- Ga3 Pt1 Sn2 Y3 in P31m, neutral Sn-site vacancy (VSn), 27-atom cell, from the pure elements: SevenNet-0 (machine-learned potential) defect formation enthalpy ΔHf 1.29 eV
- Al3 Ga2 In2 Sb7 in P1, neutral In-site vacancy (VIn) (site 1 of 2), 28-atom cell, from the pure elements: DFT-HSE06 (remark: doubtful: it includes the strain energy of another functional's geometry) defect formation enthalpy ΔHf 3.27 eV
- Ga3 O2 Sc9 in P3̄m1, neutral Sc-site vacancy (VSc) (14-fold site), 28-atom cell, from the pure elements: r2SCAN+SOC (remark: doubtful: it includes the strain energy of another functional's geometry) defect formation enthalpy ΔHf 1.02 eV
- Ba2Au3Sn4Ge in P-4m2, neutral Au vacancy (4-fold site), 30-atom cell, from the pure elements: SevenNet-0 (machine-learned potential) defect formation enthalpy ΔHf 0.69 eV